Relaxed structures from a DFT study of an O vacancy near the interface of amorphous SiO2 on β-Ga2O3(-201)

They can include metastable forms and reference structures, such as a clean host or a free molecule. Learned potentials proposed many of the starting structures, and made any amorphous part.

A reaction's end (Ga60HO155Si33, charge +1), relaxed in r2SCAN:
249
Lattice="10.5862 0 0 0.3246 10.5813 0 0 0 27.0751" pbc="T T T"
Ga 4.101 6.826 0.301
Ga 8 0.581 0.371
Ga 10.266 2.879 0.633
Ga 1.764 4.75 0.683
O 9.786 1.096 0.844
O 3.517 5.154 0.845
O 5.826 7.157 0.906
O 8.055 9.381 0.892
O 1.424 3.021 1.13
O 8.98 6.531 1.056
O 2.074 0.326 1.227
Ga 6.381 8.824 1.309
O 10.77 8.877 1.264
O 6.949 1.622 1.42
O 3.037 7.986 1.387
O 4.121 2.365 1.479
O 6.301 4.46 1.466
O 5.14 10.095 1.525
O 9.078 3.84 1.586
O 0.841 5.955 1.699
Ga 4.561 4.074 2.213
Ga 0.152 0.066 2.279
Ga 5.321 1.197 2.337
Ga 7.447 3.218 2.308
Ga 6.588 6.091 2.331
Ga 9.04 8.437 2.261
Ga 2.478 2.078 2.405
Ga 1.478 7.532 2.425
Ga 3.525 9.595 2.412
Ga 9.7 5.44 2.534
O 7.205 7.98 2.976
O 0.794 1.504 3.327
O 1.707 9.298 3.33
O 9.527 10.031 3.268
O 2.987 3.659 3.407
O 5.084 5.659 3.394
O 10.046 7.267 3.416
O 3.492 0.728 3.462
O 5.788 2.853 3.462
O 7.961 5.295 3.455
O 6.362 0.088 3.649
O 8.527 2.262 3.677
O 4.53 8.528 3.683
O 10.711 4.369 3.758
O 2.31 6.524 3.799
Ga 8.035 0.58 4.171
Ga 10.23 2.663 4.201
Ga 1.847 4.798 4.228
Ga 4.041 6.856 4.247
Ga 6.196 9.025 4.247
Ga 1.53 9.401 5.215
Ga 3.408 0.914 5.3
Ga 5.599 3.039 5.266
Ga 7.782 5.185 5.289
Ga 9.941 7.29 5.274
O 5.086 1.377 5.899
O 7.278 3.526 5.894
O 9.455 5.634 5.925
O 1.025 7.752 5.871
O 3.2 9.82 5.851
O 0.044 0.019 6.011
O 6.592 6.374 6.032
O 8.731 8.475 6.003
O 7.878 0.678 6.062
O 2.252 2.115 6.087
O 10.085 2.79 6.083
O 4.442 4.214 6.085
O 1.69 4.885 6.099
O 3.851 6.997 6.099
O 6.013 9.131 6.078
Ga 9.386 10.019 7.029
Ga 6.092 0.319 7.131
Ga 0.69 1.535 7.082
Ga 8.298 2.426 7.084
Ga 2.894 3.636 7.111
Ga 10.513 4.506 7.096
Ga 5.057 5.745 7.076
Ga 2.098 6.632 7.067
Ga 7.204 7.89 7.081
Ga 4.227 8.773 7.082
O 9.489 1.195 8.098
O 3.291 5.383 8.126
O 0.561 6.033 8.124
O 5.443 7.509 8.065
O 2.696 8.163 8.121
O 7.595 9.614 8.098
O 4.846 10.307 8.127
O 6.778 1.833 8.19
O 1.097 3.289 8.163
O 8.949 3.919 8.203
O 10.408 8.936 8.236
O 1.692 0.469 8.324
O 8.226 6.806 8.347
O 3.908 2.589 8.393
O 6.077 4.698 8.352
Ga 9.96 7.245 8.742
Ga 1.513 9.368 8.828
Ga 7.761 5.115 8.912
Ga 3.371 0.915 8.958
Ga 5.595 3.022 8.964
Ga 9.303 1.332 9.946
Ga 5.196 7.629 9.871
Ga 0.912 3.406 10.03
Ga 3.132 5.47 9.972
Ga 7.406 9.732 9.962
O 9.12 10.224 10.382
O 4.813 5.943 10.534
O 6.904 8.005 10.496
O 0.378 1.757 10.589
O 2.594 3.848 10.632
O 9.893 7.28 10.612
O 4.162 8.84 10.719
O 1.299 9.414 10.67
O 5.919 0.278 10.779
O 3.128 1.106 10.784
O 5.608 3.167 10.831
O 7.606 5.216 10.825
O 2.03 6.724 10.762
O 10.305 4.551 10.954
O 8.261 2.252 11.315
Ga 8.204 7.02 11.437
Ga 10.212 9.206 11.595
Ga 0.511 6.139 11.685
Ga 2.608 8.353 11.71
Ga 5.746 4.827 11.818
Ga 1.466 0.694 11.902
Ga 6.422 1.69 11.94
Ga 4.635 10.412 11.928
Ga 3.537 2.743 11.992
Ga 8.73 4.092 12.032
H 6.041 7.186 12.016
O 8.613 8.635 12.369
O 10.365 0.161 12.64
O 2.919 9.969 12.683
O 4.761 1.536 12.774
O 4.185 4.364 12.829
O 6.125 6.566 12.762
O 0.656 7.871 12.81
O 1.921 2.278 12.941
O 8.906 6.004 12.928
O 1.366 5.114 13.028
Ga 9.071 1.333 13.06
O 3.437 7.266 13.082
O 6.966 3.854 13.175
O 5.686 9.329 13.192
O 7.435 0.605 13.344
O 9.651 3.055 13.383
Ga 3.051 5.576 13.575
Ga 7.492 9.281 13.697
Ga 0.812 3.484 13.764
Ga 4.997 7.802 13.827
Si 8.326 6.769 14.355
Si 0.516 7.958 14.451
Si 6.969 4.02 14.838
O 0.873 9.454 14.92
O 9.682 7.399 15.022
O 1.548 6.896 15.08
O 7.72 5.452 15.155
O 9.291 0.548 15.531
O 7.651 2.68 15.479
O 5.476 4.088 15.49
O 0.725 4.187 15.457
O 4.925 7.258 15.507
O 3.108 5.232 15.6
Si 1.448 5.524 15.945
Si 0.497 10.535 16.061
O 1.175 1.221 16.267
Si 8.119 1.389 16.343
O 3.223 2.891 16.41
Si 4.157 4.198 16.398
Si 4.912 8.126 16.837
O 3.958 9.458 16.811
O 6.892 0.455 16.856
O 6.452 8.58 17.131
Si 2.119 2.094 17.29
O 0.926 5.933 17.386
O 0.476 9.661 17.408
O 8.933 1.827 17.656
O 4.442 4.703 17.91
Si 6.799 9.91 17.988
O 4.28 7.277 18.07
O 3.055 1.155 18.188
O 8.062 4.203 18.177
O 1.288 3.02 18.33
Si 3.835 10.211 18.265
O 9.139 6.478 18.718
Si 8.445 2.785 18.849
Si 4.864 5.99 18.842
O 6.467 6.194 18.815
Si 10.759 6.326 18.77
O 5.394 10.226 18.793
Si 1 9.291 18.902
O 8.037 9.634 18.997
Si 7.89 5.52 19.11
O 2.592 9.534 19.081
O 0.765 7.735 19.236
O 7.089 2.203 19.531
Si 0.617 3.512 19.739
O 9.705 2.901 19.846
O 0.547 5.129 19.773
O 10.582 10.171 19.833
O 4.289 5.933 20.346
Si 9.036 9.861 20.268
O 7.881 5.021 20.644
Si 6.949 1.586 21.041
O 8.125 0.498 21.127
O 1.4 3.093 21.062
O 5.497 0.912 21.264
O 9.128 8.596 21.277
O 3.324 10.31 21.714
Si 7.29 4.388 22.021
Si 4.381 5.622 21.956
O 7.32 2.772 22.062
Si 4.147 0.844 22.159
O 3.545 2.324 22.173
O 5.726 4.756 22.172
Si 2.337 3.362 22.35
O 3.023 4.824 22.356
O 0.9 8.811 22.523
Si 9.838 8.679 22.745
Si 2.174 9.804 22.811
O 4.511 6.915 22.925
O 8.268 4.941 23.168
O 1.192 0.609 23.291
O 9.326 7.366 23.546
O 9.29 10.023 23.484
O 4.572 0.531 23.686
O 1.47 3.114 23.724
O 3.073 9.221 24.017
Si 8.274 6.249 24.119
O 6.737 6.672 24.241
Si 0.922 1.736 24.393
Si 5.224 7.204 24.387
Si 4.412 9.92 24.647
O 9.93 1.611 24.749
O 5.529 8.782 24.678
Si 9.005 0.246 24.885
O 8.723 5.827 25.596
O 4.285 6.675 25.578
O 7.683 0.716 25.655
O 1.665 1.435 25.82
O 9.936 9.69 25.897
O 4.087 10.499 26.125
O 0.255 7.218 26.312
O 1.816 9.374 26.332
Si 2.261 0.175 26.666
O 10.707 4.622 26.707
Si 0.383 8.774 26.685
Si 9.794 6.037 26.759

A reaction's end (Ga60HO155Si33, charge +1), relaxed in r2SCAN:
249
Lattice="10.5862 0 0 0.3246 10.5813 0 0 0 27.0751" pbc="T T T"
Ga 4.11 6.833 0.298
Ga 8.011 0.585 0.377
Ga 10.277 2.883 0.633
Ga 1.773 4.756 0.679
O 9.796 1.102 0.848
O 3.527 5.16 0.843
O 5.836 7.162 0.903
O 8.065 9.385 0.896
O 1.438 3.024 1.122
O 8.982 6.532 1.066
O 2.078 0.319 1.228
Ga 6.392 8.828 1.308
O 10.78 8.868 1.271
O 6.961 1.628 1.424
O 3.052 7.988 1.391
O 4.13 2.372 1.478
O 6.312 4.469 1.464
O 5.152 10.099 1.527
O 9.094 3.847 1.591
O 0.854 5.96 1.698
Ga 4.572 4.083 2.21
Ga 0.171 0.068 2.275
Ga 5.33 1.202 2.335
Ga 7.458 3.229 2.306
Ga 6.6 6.098 2.33
Ga 9.053 8.438 2.264
Ga 2.488 2.087 2.404
Ga 1.494 7.535 2.426
Ga 3.539 9.596 2.412
Ga 9.715 5.448 2.54
O 7.218 7.983 2.976
O 0.805 1.512 3.32
O 1.725 9.299 3.33
O 9.543 10.036 3.259
O 3 3.667 3.412
O 5.1 5.666 3.401
O 10.063 7.27 3.421
O 3.503 0.731 3.455
O 5.796 2.864 3.457
O 7.973 5.304 3.456
O 6.372 0.092 3.646
O 8.539 2.275 3.674
O 4.545 8.531 3.688
O 0.145 4.38 3.762
O 2.329 6.532 3.805
Ga 8.05 0.588 4.149
Ga 10.243 2.674 4.19
Ga 1.865 4.809 4.239
Ga 6.212 9.027 4.245
Ga 4.059 6.862 4.262
Ga 1.563 9.393 5.213
Ga 3.427 0.916 5.291
Ga 5.604 3.062 5.256
Ga 7.791 5.204 5.29
Ga 9.965 7.291 5.279
O 5.102 1.393 5.881
O 7.283 3.545 5.887
O 9.47 5.637 5.923
O 1.044 7.755 5.879
O 3.227 9.824 5.855
O 0.071 0.014 5.99
O 7.907 0.682 6.034
O 6.602 6.389 6.042
O 8.749 8.476 5.995
O 2.268 2.126 6.06
O 10.102 2.805 6.074
O 4.459 4.232 6.104
O 1.712 4.91 6.116
O 3.868 7.011 6.118
O 6.035 9.134 6.078
Ga 0.718 1.532 7.045
Ga 8.325 2.437 7.045
Ga 9.414 10.013 7.002
Ga 6.12 0.32 7.088
Ga 2.903 3.647 7.103
Ga 10.519 4.53 7.113
Ga 5.066 5.775 7.097
Ga 2.105 6.65 7.1
Ga 7.223 7.901 7.088
Ga 4.245 8.778 7.107
O 9.526 1.195 8.048
O 6.808 1.835 8.137
O 1.13 3.295 8.133
O 0.558 6.063 8.143
O 5.467 7.524 8.107
O 2.703 8.182 8.127
O 7.637 9.64 8.072
O 4.878 10.321 8.105
O 8.949 3.931 8.2
O 3.32 5.412 8.173
O 1.705 0.475 8.316
O 8.245 6.815 8.338
O 10.415 8.951 8.26
O 3.914 2.583 8.362
O 6.082 4.725 8.368
Ga 9.957 7.268 8.807
Ga 3.393 0.907 8.943
Ga 5.612 3.014 8.869
Ga 7.769 5.143 8.913
Ga 1.525 9.379 8.852
Ga 9.384 1.344 9.867
Ga 5.29 7.674 9.941
Ga 7.446 9.81 9.922
Ga 1.019 3.405 9.989
Ga 3.211 5.518 10.024
O 9.149 10.277 10.424
O 6.986 8.097 10.477
O 0.431 1.778 10.578
O 2.685 3.861 10.617
O 5.931 0.351 10.695
O 5.641 3.163 10.729
O 4.897 6.006 10.659
O 9.835 7.328 10.675
O 4.171 8.886 10.665
O 1.321 9.416 10.697
O 3.136 1.105 10.764
O 10.421 4.604 10.803
O 2.078 6.75 10.81
O 7.591 5.268 10.856
O 8.345 2.354 11.133
Ga 8.106 7.141 11.593
Ga 10.22 9.2 11.626
Ga 5.815 4.735 11.74
Ga 0.517 6.165 11.703
Ga 2.691 8.355 11.737
Ga 6.418 1.78 11.844
Ga 8.884 4.105 11.817
Ga 1.504 0.668 11.881
Ga 4.663 10.433 11.883
Ga 3.537 2.758 12
O 8.645 8.709 12.538
O 10.407 0.18 12.644
O 4.775 1.562 12.727
O 2.96 9.967 12.692
Ga 9.154 1.438 12.823
O 4.255 4.393 12.8
O 9.165 5.778 12.823
O 0.627 7.842 12.822
O 1.943 2.275 12.927
O 1.463 5.117 13.003
O 3.69 7.245 13.042
O 5.769 9.367 13.046
O 7.481 0.865 13.141
O 6.885 3.758 13.119
O 9.699 3.113 13.264
O 6.943 6.796 13.319
Ga 3.134 5.614 13.575
Ga 0.85 3.504 13.731
Ga 7.51 9.693 13.656
Ga 5.295 7.792 13.759
Si 8.311 6.272 14.156
Si 0.271 7.886 14.43
Si 6.863 3.811 14.787
O 9.35 7.325 14.839
O 0.643 9.36 14.931
O 7.82 5.102 15.145
O 1.299 6.844 15.092
H 7.541 9.273 15.114
O 0.682 4.136 15.436
O 5.008 7.291 15.447
O 7.474 2.476 15.454
O 5.387 4.035 15.451
O 9.182 0.468 15.606
O 3.056 5.263 15.593
Si 1.377 5.479 15.943
Si 0.381 10.461 16.086
O 1.097 1.13 16.265
Si 8.02 1.291 16.408
O 3.099 2.889 16.373
Si 4.078 4.165 16.38
Si 4.904 8.084 16.82
O 3.946 9.412 16.817
O 6.791 0.423 17.003
O 6.419 8.513 17.238
Si 2.043 2.03 17.266
O 0.891 5.845 17.408
O 0.416 9.579 17.429
O 8.868 1.809 17.669
O 4.402 4.629 17.895
O 4.223 7.183 17.993
O 3.033 1.112 18.129
Si 6.728 9.847 18.095
O 8.017 4.166 18.197
O 1.222 2.936 18.333
Si 3.787 10.163 18.267
O 9.105 6.439 18.724
Si 4.819 5.933 18.815
O 6.42 6.142 18.814
Si 10.724 6.266 18.786
Si 8.393 2.751 18.874
Si 0.954 9.229 18.918
O 5.31 10.151 18.876
Si 7.85 5.488 19.119
O 2.539 9.503 19.082
O 7.972 9.579 19.093
O 0.744 7.669 19.255
O 7.048 2.172 19.574
Si 0.57 3.448 19.745
O 0.502 5.065 19.787
O 9.657 2.85 19.869
O 10.546 10.112 19.855
O 4.248 5.902 20.324
Si 9.007 9.825 20.323
O 7.858 4.999 20.656
Si 6.94 1.555 21.084
O 1.365 3.039 21.065
O 8.135 0.487 21.171
O 5.505 0.85 21.312
O 9.103 8.559 21.328
O 3.315 10.271 21.723
Si 4.354 5.598 21.937
Si 7.266 4.368 22.033
O 3.539 2.3 22.12
O 7.296 2.752 22.099
Si 4.129 0.815 22.164
O 5.701 4.737 22.162
Si 2.325 3.327 22.33
O 2.999 4.795 22.335
O 0.89 8.772 22.544
Si 9.831 8.646 22.783
Si 2.163 9.77 22.82
O 4.487 6.889 22.911
O 8.247 4.923 23.179
O 1.177 0.578 23.287
O 9.293 10 23.511
O 9.318 7.339 23.591
O 4.51 0.549 23.713
O 1.485 3.081 23.72
O 3.057 9.194 24.032
Si 8.253 6.223 24.138
O 6.716 6.646 24.246
Si 0.931 1.709 24.392
Si 5.208 7.196 24.366
O 5.53 8.778 24.621
Si 4.399 9.901 24.648
O 9.939 1.602 24.758
Si 9.008 0.243 24.898
O 8.694 5.797 25.619
O 4.272 6.696 25.573
O 7.685 0.721 25.663
O 1.684 1.403 25.811
O 9.935 9.698 25.923
O 4.093 10.447 26.143
O 0.232 7.213 26.306
O 1.814 9.35 26.339
Si 2.266 0.148 26.67
O 10.71 4.622 26.709
Si 0.378 8.763 26.692
Si 9.783 6.029 26.763

A reaction's end (Ga60HO155Si33, charge +1), relaxed in r2SCAN:
249
Lattice="10.5862 0 0 0.3246 10.5813 0 0 0 27.0751" pbc="T T T"
Ga 4.107 6.835 0.292
Ga 8.006 0.583 0.375
Ga 10.273 2.877 0.633
Ga 1.769 4.753 0.676
O 9.794 1.094 0.844
O 3.523 5.158 0.825
O 5.832 7.162 0.898
O 8.061 9.381 0.886
O 8.978 6.522 1.046
O 1.434 3.02 1.119
O 2.086 0.311 1.229
Ga 6.387 8.827 1.312
O 10.772 8.873 1.26
O 6.955 1.623 1.422
O 3.048 7.985 1.392
O 4.127 2.367 1.475
O 6.305 4.462 1.459
O 5.146 10.098 1.526
O 9.085 3.839 1.585
O 0.848 5.957 1.695
Ga 4.565 4.079 2.204
Ga 0.162 0.064 2.277
Ga 5.325 1.2 2.34
Ga 7.451 3.223 2.307
Ga 6.593 6.094 2.323
Ga 9.045 8.442 2.26
Ga 2.484 2.081 2.4
Ga 1.488 7.532 2.423
Ga 3.534 9.595 2.418
Ga 9.705 5.443 2.528
O 7.21 7.984 2.973
O 0.8 1.508 3.317
O 1.712 9.298 3.329
O 9.533 10.035 3.263
O 2.991 3.666 3.397
O 7.964 5.299 3.45
O 5.089 5.664 3.387
O 10.048 7.268 3.411
O 3.497 0.731 3.461
O 5.792 2.858 3.459
O 6.367 0.087 3.649
O 8.532 2.267 3.673
O 4.54 8.529 3.687
O 10.718 4.374 3.753
O 2.319 6.528 3.8
Ga 8.04 0.586 4.163
Ga 10.236 2.668 4.191
Ga 1.854 4.803 4.226
Ga 4.05 6.857 4.253
Ga 6.205 9.025 4.253
Ga 1.54 9.4 5.216
Ga 3.414 0.915 5.299
Ga 5.599 3.052 5.262
Ga 7.782 5.197 5.285
Ga 9.941 7.296 5.271
O 5.091 1.387 5.891
O 7.279 3.537 5.889
O 9.459 5.638 5.917
O 1.026 7.753 5.868
O 3.209 9.822 5.855
O 0.05 0.018 6.003
O 6.593 6.383 6.038
O 8.727 8.479 5.997
O 7.885 0.689 6.051
O 2.258 2.122 6.076
O 10.092 2.796 6.073
O 4.444 4.227 6.082
O 1.698 4.893 6.098
O 3.857 7.004 6.104
O 6.015 9.135 6.084
Ga 9.386 10.022 7.018
Ga 6.096 0.33 7.121
Ga 0.696 1.539 7.066
Ga 8.302 2.431 7.069
Ga 2.901 3.643 7.106
Ga 10.517 4.512 7.089
Ga 5.058 5.759 7.087
Ga 2.101 6.639 7.069
Ga 7.202 7.899 7.095
Ga 4.234 8.776 7.102
O 9.498 1.2 8.079
O 3.302 5.395 8.134
O 0.564 6.037 8.122
O 5.446 7.514 8.094
O 2.689 8.173 8.113
O 7.606 9.639 8.087
O 4.854 10.321 8.124
O 6.783 1.844 8.182
O 1.105 3.295 8.152
O 8.954 3.919 8.193
O 10.402 8.939 8.234
O 1.693 0.479 8.315
O 8.236 6.802 8.337
O 3.91 2.595 8.383
O 6.069 4.704 8.357
Ga 9.964 7.247 8.747
Ga 1.508 9.378 8.815
Ga 7.76 5.113 8.892
Ga 3.372 0.923 8.951
Ga 5.595 3.022 8.965
Ga 9.323 1.344 9.918
Ga 5.255 7.643 9.931
Ga 7.411 9.793 9.95
Ga 0.935 3.416 10.015
Ga 3.165 5.493 9.978
O 6.959 8.058 10.447
O 9.134 10.245 10.385
O 0.388 1.773 10.585
O 2.605 3.875 10.63
O 4.828 5.98 10.599
O 9.89 7.278 10.624
O 2.039 6.748 10.737
O 4.176 8.876 10.688
O 1.297 9.421 10.656
O 5.937 0.337 10.787
O 3.126 1.13 10.773
O 5.581 3.189 10.825
O 7.598 5.208 10.804
O 10.328 4.569 10.931
O 8.281 2.266 11.273
Ga 8.166 7.036 11.41
Ga 10.213 9.208 11.588
Ga 0.534 6.157 11.663
Ga 2.631 8.376 11.673
Ga 5.755 4.843 11.832
Ga 1.471 0.705 11.899
Ga 4.646 10.437 11.91
Ga 6.408 1.766 11.982
Ga 3.537 2.757 11.982
Ga 8.759 4.095 11.976
O 8.625 8.623 12.374
O 10.372 0.16 12.642
O 2.927 9.979 12.658
O 4.737 1.542 12.784
O 4.183 4.37 12.831
O 0.662 7.907 12.817
O 1.912 2.297 12.932
O 8.81 5.953 12.926
Ga 9.071 1.35 12.974
O 1.359 5.139 13.023
O 6.29 6.395 12.99
O 3.455 7.254 13.028
O 6.895 3.632 13.146
O 5.69 9.336 13.15
O 7.452 0.609 13.33
O 9.638 3.065 13.352
Ga 3.053 5.581 13.567
Ga 7.488 9.305 13.626
Ga 0.794 3.502 13.741
Ga 5.071 7.741 13.683
Si 7.657 6.519 14.051
Si 0.594 8.097 14.44
Si 6.856 3.803 14.81
O 1.119 9.547 14.914
O 9.643 7.895 15.001
O 7.55 5.259 15.106
O 1.435 6.893 15.093
O 0.677 4.182 15.439
O 4.871 7.285 15.409
O 7.61 2.534 15.48
O 5.367 3.88 15.466
O 9.319 0.451 15.571
O 3.07 5.227 15.584
Si 1.407 5.507 15.934
H 9.518 7.963 15.955
Si 0.54 10.493 16.091
O 1.149 1.176 16.449
Si 8.127 1.28 16.358
Si 4.09 4.155 16.391
O 3.102 2.9 16.458
Si 4.882 8.105 16.764
O 3.966 9.466 16.793
O 6.9 0.348 16.863
O 6.434 8.504 17.097
Si 2.113 2.064 17.415
O 0.912 5.888 17.398
O 0.431 9.488 17.358
O 8.909 1.775 17.671
O 4.432 4.681 17.882
O 4.249 7.244 17.997
Si 6.788 9.809 17.987
O 3.137 1.151 18.247
O 8.056 4.178 18.153
Si 3.847 10.18 18.264
O 1.29 2.971 18.462
O 9.123 6.465 18.669
Si 8.406 2.758 18.837
Si 4.844 5.98 18.8
O 6.449 6.175 18.779
Si 10.741 6.285 18.78
O 5.398 10.126 18.812
Si 0.98 9.225 18.875
O 2.562 9.519 19.03
O 8.03 9.529 18.988
Si 7.872 5.503 19.074
O 0.765 7.68 19.267
O 7.036 2.197 19.508
Si 0.55 3.484 19.819
O 0.48 5.1 19.805
O 10.562 10.135 19.776
O 9.642 2.868 19.866
Si 9.024 9.827 20.246
O 4.274 5.938 20.31
O 7.874 5.02 20.613
Si 6.928 1.575 21.018
O 8.106 0.484 21.07
O 1.283 3.102 21.177
O 5.485 0.894 21.267
O 9.126 8.588 21.282
O 3.307 10.305 21.696
Si 4.375 5.622 21.922
O 7.316 2.765 22.032
Si 7.284 4.383 21.99
Si 4.12 0.85 22.14
O 3.52 2.332 22.101
O 5.718 4.749 22.13
O 3.017 4.827 22.335
Si 2.326 3.367 22.377
O 0.887 8.819 22.521
Si 9.828 8.685 22.751
Si 2.163 9.809 22.804
O 4.51 6.909 22.897
O 8.258 4.947 23.138
O 1.195 0.623 23.283
O 9.285 10.039 23.478
O 9.313 7.374 23.553
O 4.512 0.572 23.684
O 1.531 3.112 23.791
O 3.061 9.221 24.007
Si 8.266 6.243 24.108
O 6.729 6.662 24.237
Si 0.946 1.729 24.414
Si 5.222 7.217 24.357
O 5.54 8.803 24.591
Si 4.405 9.923 24.625
O 9.949 1.617 24.759
Si 9.018 0.255 24.885
O 8.721 5.804 25.579
O 4.285 6.723 25.563
O 7.696 0.722 25.658
O 1.683 1.397 25.83
O 9.957 9.693 25.884
O 4.102 10.457 26.125
O 0.241 7.212 26.301
O 1.83 9.341 26.34
Si 2.278 0.139 26.673
O 10.708 4.617 26.703
Si 9.787 6.027 26.748
Si 0.385 8.764 26.682
